- ordered Sn$_{1.5}$Si$_{1.5}$N$_{4}$ [R3]: r²SCAN (remark: doubtful) formation energy -0.37 eV/atom
- HfSnSi$_{2}$O$_{8}$ [I$\bar{4}$m2], under biaxial strain of -0.5% in the (001) plane: DFT-LDA average volume per atom 10.4 Å³/atom
- ordered Sn$_{2.5}$Ge$_{1.5}$Pb [Cm]: PET-MAD-S 1.6 (machine-learned potential) lowest zone-centre optic mode frequency (negative when imaginary) 26.68 cm-1
- Al$_{5}$NAs$_{4}$ [R3m]: revTPSS (remark: doubtful: it includes the strain energy of another functional's geometry) formation energy -0.39 eV/atom